DFT results

[r2SCAN] VNiAu (I4mm, #107): maximum integrated spin magnetization within an atomic sphere = 1.34 Bohr magnetons
[r2SCAN] V12CrSn3 (Pmmm): maximum integrated spin magnetization within an atomic sphere = 1.82 Bohr magnetons
[r2SCAN] LaMn4Si2 (Cmmm, #65): maximum integrated spin magnetization within an atomic sphere = 3.75 Bohr magnetons
[r2SCAN] Y6Co2Bi (Immm, #71): maximum integrated spin magnetization within an atomic sphere = 1.25 Bohr magnetons